First-principles data

DFT-r2SCAN run on NiSi2 (nickel disilicide) in Fm-3m, diffusion of interstitial He, on the way He takes a site of Si and pushes that atom out, at the highest saddle for diffusion in three dimensions, He next to 4 Si and 3 Ni, host Si displaced off the lattice sites finished: Bader charge of He = -0.11 e, Bader volume of He = 4.9 Å³
r2SCAN+rVV10 run on amorphous Hf2Si2O5N2, one He atom, at one cell's bottleneck, in a ring of 3 Hf, 2 Si, 2 N and 3 O atoms, centred 1.93 Å from the nearest atom of the undisturbed glass, closest contact He to O 2.08 Å, at the transition state (remark: a learned potential made the glass) finished: Bader charge of He = -0.04 e, largest displacement of an atom of the glass = 0.29 Å, strain energy of the glass = 0.19 eV